Relaxed structures from a DFT study of these cases:
- bis(hexafluoroacetylacetonato)copper adsorbed on a full inhibitor layer of aniline (bound by aniline → C6H6N* + ½ H2; 5.4 per nm²) on bare Cu(111)
- the reaction [C6H5N]H* + Cu(hfac)2 → [C6H5N]Cu(hfac)* + Hhfac (Cu(hfac)2 = bis(hexafluoroacetylacetonato)copper) at a full inhibitor layer of aniline (bound by aniline → C6H6N* + ½ H2; 5.4 per nm²) on bare Cu(111)
- the reaction Cu(hfac)2 → Cu(hfac)* + hfac* (Cu(hfac)2 = bis(hexafluoroacetylacetonato)copper) at a full inhibitor layer of aniline (bound by aniline → C6H6N* + ½ H2; 5.4 per nm²) on bare Cu(111)
- bis(hexafluoroacetylacetonato)copper adsorbed on a full inhibitor layer of aniline (bound by aniline → C6H6N* + ½ H2; 5.4 per nm²), less one molecule per cell, on bare Cu(111)
- the reaction Cu(hfac)2 → Cu(hfac)* + hfac* (Cu(hfac)2 = bis(hexafluoroacetylacetonato)copper) at a full inhibitor layer of aniline (bound by aniline → C6H6N* + ½ H2; 5.4 per nm²), less one molecule per cell, on bare Cu(111)
- the reaction [C6H6N]* + Cu(hfac)2 → hfac* + [C6H6N]Cu(hfac) (Cu(hfac)2 = bis(hexafluoroacetylacetonato)copper) at a full inhibitor layer of aniline (bound by aniline → C6H6N* + ½ H2; 5.4 per nm²), less one molecule per cell, on bare Cu(111)

They can include metastable forms and reference structures, such as a clean host or a free molecule. Learned potentials proposed many of the starting structures, and made any amorphous part.

A slab (C58Cu109F12H50N8O4, net moment 0.8 μB), relaxed in r2SCAN+rVV10 with the first 54 atoms held:
241
Lattice="13.0813 0 0 -6.5407 11.3288 0 0 0 30" pbc="T T F"
Cu 2.907 0 6
Cu 7.267 0 6
Cu 11.628 0 6
Cu 0.727 1.259 6
Cu 5.087 1.259 6
Cu 9.448 1.259 6
Cu -1.454 2.518 6
Cu 2.907 2.518 6
Cu 7.267 2.518 6
Cu 0.727 3.776 6
Cu 5.087 3.776 6
Cu 9.448 3.776 6
Cu -1.454 5.035 6
Cu 2.907 5.035 6
Cu 7.267 5.035 6
Cu -3.634 6.294 6
Cu 0.727 6.294 6
Cu 5.087 6.294 6
Cu -1.454 7.553 6
Cu 2.907 7.553 6
Cu 7.267 7.553 6
Cu -3.634 8.811 6
Cu 0.727 8.811 6
Cu 5.087 8.811 6
Cu -5.814 10.07 6
Cu -1.453 10.07 6
Cu 2.907 10.07 6
Cu 1.454 0 8.056
Cu 5.814 0 8.056
Cu 10.174 0 8.056
Cu -0.727 1.259 8.056
Cu 3.634 1.259 8.056
Cu 7.994 1.259 8.056
Cu 1.454 2.518 8.056
Cu 5.814 2.518 8.056
Cu 10.174 2.518 8.056
Cu -0.727 3.776 8.056
Cu 3.634 3.776 8.056
Cu 7.994 3.776 8.056
Cu -2.907 5.035 8.056
Cu 1.454 5.035 8.056
Cu 5.814 5.035 8.056
Cu -0.727 6.294 8.056
Cu 3.634 6.294 8.056
Cu 7.994 6.294 8.056
Cu -2.907 7.553 8.056
Cu 1.454 7.553 8.056
Cu 5.814 7.553 8.056
Cu -5.087 8.811 8.056
Cu -0.727 8.811 8.056
Cu 3.634 8.811 8.056
Cu -2.907 10.07 8.056
Cu 1.454 10.07 8.056
Cu 5.814 10.07 8.056
Cu 8.682 0.002 10.065
Cu 6.527 1.21 10.09
Cu 2.172 1.283 10.14
Cu 10.898 1.257 10.098
Cu 4.347 2.502 10.088
Cu 8.714 2.521 10.085
Cu 6.489 3.749 10.093
Cu 10.893 3.747 10.088
Cu 2.183 3.78 10.112
Cu 0.016 5.044 10.078
Cu 4.327 5.007 10.136
Cu 8.744 4.997 10.129
Cu -2.225 6.278 10.094
Cu 2.192 6.318 10.123
Cu 6.559 6.274 10.087
Cu 0.025 7.545 10.131
Cu 4.369 7.541 10.08
Cu 8.719 7.544 10.149
Cu -2.192 8.792 10.07
Cu 2.173 8.799 10.079
Cu -0.04 10.043 10.129
Cu 4.386 10.04 10.065
Cu -4.354 10.057 10.112
Cu -6.519 11.321 10.096
Cu -2.229 11.307 10.127
Cu -0.022 2.476 10.158
Cu 6.538 8.747 10.166
Cu 7.256 4.925 12.049
Cu -1.433 5.037 12.022
Cu -1.442 7.499 12.04
Cu 2.919 10.157 11.979
Cu 11.631 0.008 12.062
Cu 5.084 1.217 12.068
Cu 9.415 1.224 12.083
Cu 7.254 2.445 12.063
Cu 0.716 3.762 12.074
Cu 5.122 6.25 12.057
Cu 3.028 7.661 12.134
Cu 7.262 10.016 12.073
Cu 2.824 0.081 12.201
Cu -1.453 2.533 12.233
Cu 2.958 2.611 12.175
Cu 5.113 3.742 12.244
Cu 9.429 3.663 12.234
Cu 2.847 5.165 12.187
Cu 9.436 6.215 12.237
Cu 0.703 6.301 12.24
Cu -3.617 8.789 12.164
Cu 0.793 8.799 12.177
Cu 5.152 8.821 12.234
Cu -1.551 10.031 12.152
Cu 0.675 11.305 12.229
Cu 0.69 1.243 12.279
Cu 7.274 7.437 12.289
N 3.958 3.325 13.826
N 10.767 3.316 13.846
N 1.886 5.997 13.823
N 3.893 8.601 13.773
N -2.625 9.367 13.821
N 0.551 10.056 13.759
N 1.813 0.759 13.879
H 7.237 4.26 13.919
N 8.366 6.759 13.877
H -2.337 4.32 14.038
H -1.511 6.864 13.986
H 3.402 9.476 13.974
H -0.352 9.625 13.964
H 3.504 4.198 14.09
H 2.323 6.889 14.052
H 7.108 9.675 14.071
H 5.164 0.901 14.217
H 2.272 1.616 14.182
H -4.306 7.618 14.24
H -3.06 10.225 14.156
H 0.73 3.585 14.253
H 11.612 0.792 14.364
H 5.109 6.24 14.357
H 8.345 0.979 14.51
C 7.578 4.649 14.887
C -1.683 7.372 14.942
C 1.512 0.04 15.045
C 4.323 2.719 15.042
C 8.138 5.927 14.985
C 4.292 8.125 15.035
C -2.253 8.649 14.975
C -5.643 10.114 15.021
C 1.084 10.349 15.034
C 4.929 1.463 15.126
C 10.907 2.697 15.098
C 1.554 5.417 15.056
C 11.383 1.389 15.249
C 0.975 4.151 15.156
C 4.894 6.878 15.219
C 8.216 0.253 15.312
H 6.978 2.848 15.865
H 0.425 8.489 15.876
C 7.407 3.832 15.992
H -0.906 5.715 16.045
H 3.602 9.896 16.035
C -1.342 6.702 16.107
H 6.767 8.413 16.119
C 0.872 9.451 16.088
C 4.055 3.396 16.242
H 3.584 4.369 16.202
H 10.258 4.444 16.16
C 1.834 6.112 16.244
H 2.281 7.097 16.192
C 4.049 8.918 16.165
C -2.47 9.219 16.237
C 7.225 9.389 16.18
C 1.876 0.555 16.301
C 10.642 3.436 16.26
C 8.495 6.361 16.271
H -2.921 10.2 16.295
C 5.254 0.916 16.36
H 2.364 1.519 16.356
H 0.266 2.613 16.447
C 0.703 3.597 16.396
H -4.151 7.343 16.394
H -0.815 11.275 16.405
C 11.619 0.865 16.51
C 5.213 6.438 16.495
C 8.515 0.601 16.62
H 5.675 5.471 16.618
H 5.471 11.191 16.6
H 8.914 1.584 16.821
C 7.767 4.28 17.258
C -1.549 7.292 17.35
C 8.306 5.554 17.383
C 4.364 8.469 17.437
C -2.119 8.558 17.404
C 1.187 9.8 17.391
C -5.489 9.914 17.415
C 4.988 1.6 17.541
C 4.386 2.851 17.47
C 10.878 2.909 17.519
C 1.554 5.555 17.482
C -4.9 11.171 17.467
C 0.987 4.29 17.568
C 4.946 7.219 17.615
C 11.381 1.62 17.654
C 1.728 11.052 17.668
H 7.63 3.637 18.118
H -1.261 6.762 18.25
H 0.997 9.093 18.192
H 4.155 9.104 18.289
H 7.417 9.331 18.315
H 1.958 0.265 18.412
H 4.167 3.412 18.372
H 10.672 3.518 18.393
H 8.616 5.932 18.351
H 1.786 6.12 18.378
H -2.297 9.047 18.355
H 5.249 1.158 18.495
H 0.764 3.844 18.529
H 11.586 1.202 18.632
H 5.201 6.863 18.606
H 8.49 0.018 18.686
F 2.276 2.022 20.108
F 6.139 4.723 20.105
F -1.001 8.33 20.454
F 3.045 9.644 20.461
F 8.001 3.783 20.691
O 7.065 7.13 20.718
O -3.62 8.58 20.801
Cu 7.564 8.997 20.766
O 5.663 9.39 20.84
O -5.031 10.869 20.837
F -1.086 6.204 20.859
C 7.861 6.168 20.86
C -3.146 7.425 20.944
F 9.649 0.413 20.995
C 0.696 0.489 20.984
F 0.5 2.879 21.002
C 7.164 4.8 20.957
C 9.25 6.212 20.974
C 5.177 10.534 21.02
C 12.391 0.425 21.089
C 1.376 1.865 21.087
H 9.801 5.293 21.092
H 11.828 1.333 21.231
C -1.623 7.395 21.175
C 3.654 10.539 21.242
F 6.688 4.623 22.198
F 2.016 1.972 22.259
F -1.365 7.629 22.471
F 3.389 10.225 22.519

A slab (C58Cu109F12H50N8O4, net moment 0.8 μB), relaxed in r2SCAN+rVV10 with the first 54 atoms held:
241
Lattice="13.0813 0 0 -6.5407 11.3288 0 0 0 30" pbc="T T F"
Cu 2.907 0 6
Cu 7.267 0 6
Cu 11.628 0 6
Cu 0.727 1.259 6
Cu 5.087 1.259 6
Cu 9.448 1.259 6
Cu -1.454 2.518 6
Cu 2.907 2.518 6
Cu 7.267 2.518 6
Cu 0.727 3.776 6
Cu 5.087 3.776 6
Cu 9.448 3.776 6
Cu -1.454 5.035 6
Cu 2.907 5.035 6
Cu 7.267 5.035 6
Cu -3.634 6.294 6
Cu 0.727 6.294 6
Cu 5.087 6.294 6
Cu -1.454 7.553 6
Cu 2.907 7.553 6
Cu 7.267 7.553 6
Cu -3.634 8.811 6
Cu 0.727 8.811 6
Cu 5.087 8.811 6
Cu -5.814 10.07 6
Cu -1.453 10.07 6
Cu 2.907 10.07 6
Cu 1.454 0 8.056
Cu 5.814 0 8.056
Cu 10.174 0 8.056
Cu -0.727 1.259 8.056
Cu 3.634 1.259 8.056
Cu 7.994 1.259 8.056
Cu 1.454 2.518 8.056
Cu 5.814 2.518 8.056
Cu 10.174 2.518 8.056
Cu -0.727 3.776 8.056
Cu 3.634 3.776 8.056
Cu 7.994 3.776 8.056
Cu -2.907 5.035 8.056
Cu 1.454 5.035 8.056
Cu 5.814 5.035 8.056
Cu -0.727 6.294 8.056
Cu 3.634 6.294 8.056
Cu 7.994 6.294 8.056
Cu -2.907 7.553 8.056
Cu 1.454 7.553 8.056
Cu 5.814 7.553 8.056
Cu -5.087 8.811 8.056
Cu -0.727 8.811 8.056
Cu 3.634 8.811 8.056
Cu -2.907 10.07 8.056
Cu 1.454 10.07 8.056
Cu 5.814 10.07 8.056
Cu 8.683 0.003 10.065
Cu 6.528 1.211 10.09
Cu 2.172 1.283 10.137
Cu 10.899 1.256 10.099
Cu 4.348 2.502 10.085
Cu 8.716 2.521 10.085
Cu 10.894 3.747 10.089
Cu 2.182 3.782 10.109
Cu 6.491 3.75 10.093
Cu 0.016 5.046 10.078
Cu 4.326 5.009 10.134
Cu 8.745 4.997 10.131
Cu -2.225 6.279 10.096
Cu 2.191 6.32 10.123
Cu 6.56 6.274 10.09
Cu 0.023 7.547 10.134
Cu 4.369 7.541 10.081
Cu -2.193 8.791 10.072
Cu 2.172 8.8 10.08
Cu -0.039 10.044 10.132
Cu 4.386 10.039 10.065
Cu -4.353 10.055 10.114
Cu -6.519 11.319 10.097
Cu -2.228 11.306 10.126
Cu -0.021 2.476 10.156
Cu 8.72 7.544 10.154
Cu 6.539 8.747 10.168
Cu -1.433 5.038 12.022
Cu -1.443 7.499 12.045
Cu 2.919 10.157 11.979
Cu 11.631 0.005 12.064
Cu 5.086 1.216 12.063
Cu 9.417 1.224 12.085
Cu 7.255 2.446 12.062
Cu 0.715 3.762 12.072
Cu 7.257 4.926 12.053
Cu 5.123 6.25 12.058
Cu 3.028 7.664 12.136
Cu 7.263 10.014 12.077
Cu 2.826 0.076 12.195
Cu -1.451 2.529 12.231
Cu 2.956 2.611 12.164
Cu 5.114 3.744 12.233
Cu 9.429 3.663 12.236
Cu 2.845 5.168 12.184
Cu 9.436 6.213 12.244
Cu 0.702 6.303 12.241
Cu -3.617 8.787 12.172
Cu 0.791 8.799 12.184
Cu 5.155 8.82 12.235
Cu -1.552 10.029 12.153
Cu 0.679 11.309 12.231
Cu 0.689 1.241 12.274
Cu 7.276 7.435 12.296
N 3.949 3.332 13.805
N 10.763 3.307 13.84
N 1.882 6 13.823
N 3.899 8.603 13.774
N -2.621 9.371 13.829
N 0.552 10.061 13.758
N 1.819 0.75 13.866
H 7.256 4.249 13.936
N 8.368 6.754 13.887
H -2.323 4.313 14.029
H -1.505 6.874 14
H 3.411 9.479 13.976
H -0.361 9.651 13.963
H 3.494 4.202 14.077
H 2.322 6.889 14.056
H 7.135 9.653 14.099
H 5.155 0.905 14.164
H 2.276 1.611 14.161
H 0.704 3.595 14.236
H -4.301 7.613 14.248
H -3.057 10.23 14.159
H 5.116 6.24 14.346
H 11.6 0.781 14.384
H 8.345 0.976 14.537
C 7.583 4.646 14.905
C 1.517 0.048 15.042
C 4.323 2.717 15.013
C 8.137 5.927 14.999
C -1.684 7.377 14.958
C 4.296 8.121 15.034
C -2.256 8.654 14.988
C -5.632 10.118 15.042
C 1.091 10.338 15.036
C 4.931 1.461 15.08
C 10.894 2.693 15.097
C 0.958 4.152 15.144
C 1.547 5.414 15.052
C 4.898 6.874 15.211
C 8.219 0.24 15.33
C 11.368 1.386 15.262
H 6.982 2.85 15.894
H 0.427 8.47 15.855
C 7.407 3.838 16.016
H 3.604 9.886 16.042
H 10.239 4.449 16.14
H -0.914 5.718 16.064
C -1.35 6.706 16.125
C 0.875 9.428 16.079
C 4.056 3.381 16.219
H 3.577 4.35 16.191
C 1.835 6.097 16.246
H 2.289 7.078 16.201
H 6.775 8.444 16.178
C 4.049 8.906 16.168
C 7.228 9.424 16.219
C 1.869 0.594 16.286
C 5.268 0.905 16.305
H 2.351 1.562 16.321
C 10.622 3.442 16.25
C 8.487 6.371 16.284
C -2.481 9.224 16.25
H -2.934 10.205 16.306
H -0.802 11.263 16.34
H 0.238 2.61 16.424
C 0.686 3.59 16.379
H -4.162 7.356 16.402
C 11.6 0.875 16.53
C 5.211 6.424 16.486
C 8.515 0.573 16.643
H 5.67 5.455 16.603
H 5.449 11.201 16.631
H 8.911 1.555 16.856
C 7.758 4.296 17.281
C 4.398 2.825 17.439
C 8.296 5.572 17.401
C -1.568 7.293 17.367
C 4.357 8.448 17.438
C -2.137 8.56 17.418
C 1.185 9.763 17.387
C -5.508 9.983 17.447
C 5.012 1.579 17.492
C 10.856 2.928 17.514
C 1.557 5.53 17.48
C -4.927 11.246 17.467
C 0.983 4.268 17.557
C 4.938 7.197 17.61
C 11.361 1.642 17.667
C 1.728 11.01 17.68
H 7.625 3.653 18.144
H 0.992 9.046 18.177
H 4.18 3.372 18.347
H -1.302 6.766 18.274
H 4.147 9.08 18.293
H 1.885 0.39 18.404
H 5.295 1.136 18.437
H 10.646 3.546 18.379
H 8.595 5.958 18.37
H 1.796 6.085 18.381
H -2.321 9.037 18.374
H 7.376 9.436 18.362
H 0.757 3.814 18.514
H 5.188 6.831 18.599
H 11.559 1.237 18.652
H 1.955 11.289 18.703
F -1.084 5.135 20.152
F 6.428 2.814 20.35
F 5.057 4.493 20.305
F 4.481 10.412 20.284
F -1.733 10.931 20.282
F 3.435 1.268 20.487
O 6.993 6.195 20.644
O -3.648 9.205 20.642
O -3.309 6.55 20.723
Cu 8.214 7.699 20.678
C 7.332 4.992 20.766
O 6.659 8.845 20.841
C 6.15 4.012 20.894
C 8.621 4.466 20.861
C 9.738 5.298 20.851
C -3.977 10.399 20.852
C 3.749 0.048 20.958
F 11.116 3.338 20.977
H 8.752 3.4 20.967
C 6.704 10.088 21.031
C -5.258 10.916 21.049
C -1.953 4.677 21.063
H 1.161 0.645 21.219
C 5.321 10.708 21.288
F 11.905 0.715 21.398
F 4.106 0.19 22.245
F 5.869 3.81 22.192
F -1.49 5.007 22.276
F 4.8 10.217 22.418

A slab (C52Cu109F12H44N7O4, net moment 0.8 μB), relaxed in r2SCAN+rVV10 with the first 54 atoms held:
228
Lattice="13.0813 0 0 -6.5407 11.3288 0 0 0 30" pbc="T T F"
Cu 2.907 0 6
Cu 7.267 0 6
Cu 11.628 0 6
Cu 0.727 1.259 6
Cu 5.087 1.259 6
Cu 9.448 1.259 6
Cu -1.454 2.518 6
Cu 2.907 2.518 6
Cu 7.267 2.518 6
Cu 0.727 3.776 6
Cu 5.087 3.776 6
Cu 9.448 3.776 6
Cu -1.454 5.035 6
Cu 2.907 5.035 6
Cu 7.267 5.035 6
Cu -3.634 6.294 6
Cu 0.727 6.294 6
Cu 5.087 6.294 6
Cu -1.454 7.553 6
Cu 2.907 7.553 6
Cu 7.267 7.553 6
Cu -3.634 8.811 6
Cu 0.727 8.811 6
Cu 5.087 8.811 6
Cu -5.814 10.07 6
Cu -1.453 10.07 6
Cu 2.907 10.07 6
Cu 1.454 0 8.056
Cu 5.814 0 8.056
Cu 10.174 0 8.056
Cu -0.727 1.259 8.056
Cu 3.634 1.259 8.056
Cu 7.994 1.259 8.056
Cu 1.454 2.518 8.056
Cu 5.814 2.518 8.056
Cu 10.174 2.518 8.056
Cu -0.727 3.776 8.056
Cu 3.634 3.776 8.056
Cu 7.994 3.776 8.056
Cu -2.907 5.035 8.056
Cu 1.454 5.035 8.056
Cu 5.814 5.035 8.056
Cu -0.727 6.294 8.056
Cu 3.634 6.294 8.056
Cu 7.994 6.294 8.056
Cu -2.907 7.553 8.056
Cu 1.454 7.553 8.056
Cu 5.814 7.553 8.056
Cu -5.087 8.811 8.056
Cu -0.727 8.811 8.056
Cu 3.634 8.811 8.056
Cu -2.907 10.07 8.056
Cu 1.454 10.07 8.056
Cu 5.814 10.07 8.056
Cu 6.535 1.207 10.099
Cu 10.893 1.23 10.072
Cu 2.174 1.281 10.125
Cu -0.003 2.48 10.105
Cu 4.349 2.498 10.091
Cu 8.712 2.515 10.066
Cu 2.174 3.777 10.109
Cu 6.489 3.751 10.098
Cu 10.903 3.758 10.072
Cu 4.317 5.001 10.138
Cu 8.73 5.034 10.093
Cu 0.004 5.056 10.089
Cu -2.214 6.286 10.109
Cu 2.187 6.315 10.13
Cu 6.551 6.281 10.09
Cu 4.36 7.536 10.086
Cu -2.184 8.795 10.08
Cu 2.174 8.798 10.101
Cu -0.027 10.049 10.146
Cu 4.387 10.029 10.085
Cu -4.358 10.058 10.111
Cu -6.524 11.318 10.098
Cu -2.223 11.306 10.128
Cu 2.15 11.324 10.07
Cu -4.357 7.559 10.159
Cu 0.026 7.555 10.153
Cu 6.533 8.744 10.167
Cu 7.254 4.939 12.046
Cu 2.938 10.147 12.007
Cu 5.103 1.213 12.075
Cu 9.453 1.269 12.089
Cu 7.283 2.465 12.061
Cu 11.597 2.489 12.109
Cu 0.669 3.74 12.06
Cu 9.464 3.733 12.101
Cu -1.481 4.994 12.082
Cu 5.11 6.23 12.054
Cu -1.433 7.503 12.074
Cu 7.238 10.009 12.073
Cu 5.082 11.326 12.092
Cu 2.808 0.091 12.174
Cu 0.666 1.261 12.25
Cu 2.953 2.595 12.163
Cu 2.799 5.115 12.185
Cu -3.613 6.256 12.242
Cu 0.685 6.306 12.239
Cu 3.002 7.621 12.156
Cu -3.597 8.824 12.177
Cu 0.794 8.819 12.233
Cu -1.503 10.042 12.159
Cu 0.729 11.327 12.246
Cu 5.113 3.733 12.257
Cu 7.292 7.421 12.292
Cu 5.143 8.781 12.261
N 1.809 0.766 13.832
N 3.958 3.299 13.829
H 7.969 4.122 13.814
N 3.975 8.305 13.821
N -2.606 9.58 13.793
N 0.741 10.135 13.83
N 1.739 5.849 13.856
N 8.445 6.797 13.892
H 7.545 9.51 13.971
H -0.033 3.791 14.061
H 3.411 4.115 14.108
H 5.216 5.871 14.103
H 3.526 9.169 14.123
H -0.185 9.824 14.122
H -3.035 10.467 14.058
H 5.91 1.437 14.209
H 2.229 1.626 14.177
H 2.291 6.651 14.153
H -1.592 7.077 14.15
H 9.263 0.601 14.291
H -4.313 7.686 14.27
C 8.172 4.532 14.813
C -5.645 10.081 14.9
C 1.304 0.086 14.953
C 4.333 2.666 15.031
C 0.318 4.203 15.012
C 1.212 5.279 15.023
C 8.39 5.903 14.976
C 4.975 6.395 15.034
C 4.362 7.65 15.004
C -2.264 8.953 15.005
C 1.456 10.345 15.027
C 5.349 1.71 15.107
C -1.738 7.659 15.067
C 8.981 0.005 15.16
H 8.042 2.59 15.696
C 8.207 3.645 15.877
H 6.717 8.368 15.952
C 6.994 9.41 16.028
H -0.88 2.838 16.14
H 0.353 8.834 16.089
C 1.242 0.731 16.194
C 3.693 3.034 16.224
C -0.177 3.662 16.191
H 2.91 3.781 16.192
H 5.813 4.831 16.226
C 5.317 5.792 16.236
C 4.124 8.284 16.229
H 3.716 9.282 16.229
C -2.482 9.633 16.216
C 1.09 9.624 16.176
H -2.895 10.635 16.194
C 5.721 1.168 16.33
H 1.563 1.76 16.268
C 1.586 5.8 16.274
H -1.122 6.034 16.301
C 8.607 6.358 16.286
H 2.266 6.643 16.315
C -1.464 7.058 16.284
C 9.526 0.308 16.405
H 6.528 0.453 16.372
H 10.267 1.096 16.481
H 8.78 7.414 16.461
C 8.443 4.111 17.166
C 0.796 0.064 17.324
C 6.935 10.065 17.253
C 4.063 2.487 17.442
C 0.226 4.167 17.425
C 1.109 5.242 17.449
C 8.633 5.476 17.357
C 4.44 7.668 17.428
C -2.173 9.041 17.431
C 1.613 9.951 17.415
C 5.085 1.549 17.507
C 5.038 6.415 17.451
C -1.664 7.748 17.475
C 2.555 10.97 17.548
H 8.474 3.42 18
H 6.586 9.532 18.129
H 0.776 0.599 18.267
H 3.546 2.805 18.34
H -0.155 3.741 18.344
H 1.278 9.406 18.289
H -2.344 9.595 18.346
H 1.423 5.669 18.394
H 5.304 5.939 18.387
H 8.814 5.867 18.351
H -1.452 7.268 18.424
H 4.222 8.197 18.353
H 5.393 1.121 18.454
H 2.953 11.227 18.522
F 11.319 1.744 19.195
F -4.427 8.049 19.803
F -0.278 9.621 20.206
C 11.866 1.489 20.398
F 2.024 4.065 20.409
F 4.179 4.269 20.389
F -0.055 2.159 20.464
O 4.408 10.679 20.536
C 5.501 11.301 20.578
H 1.09 0.12 20.745
Cu 4.214 8.766 20.719
C 6.784 10.782 20.733
O 4.022 6.842 20.779
O 6.132 8.491 20.798
C -4.642 8.874 20.836
O 2.296 9.055 20.815
C 6.994 9.405 20.795
F -3.728 9.855 20.772
C 2.929 6.232 20.87
C 1.643 6.768 20.942
C 1.435 8.144 20.928
C 3.065 4.701 20.977
H 0.798 6.102 21.03
F -0.925 7.713 20.999
C 0.001 8.677 21.113
F 11.051 1.983 21.332
F -4.432 8.19 21.966
F 3.104 4.337 22.268
F -0.122 9.223 22.33
